When Cu₂PbSnSe₅ (P3m1) is calculated with MACE-MPA-0 (machine-learned potential) (remark: doubtful: it includes the strain energy of another functional's geometry), the heat of formation is -0.19 eV/atom.
We ran SevenNet-0 (machine-learned potential) on NbW₂MoS₈ (P6̄m2) (remark: doubtful: it includes the strain energy of another functional's geometry) and found that its heat of formation is -0.88 eV/atom.
When Ti₄NbN₅ (C2/m) is calculated with SevenNet-l3i5 (machine-learned potential), the heat of formation is -1.62 eV/atom.
When MgLiF₃ (Pm3̄m) is calculated with PBEsol, the heat of formation is -3.13 eV/atom.